TiN/HfO₂ (1.8 nm)/SiO₂ (0.75 nm) with 1 Al and 1 Y in the cap plane; PBEsol; work of separation 5.44 J/m²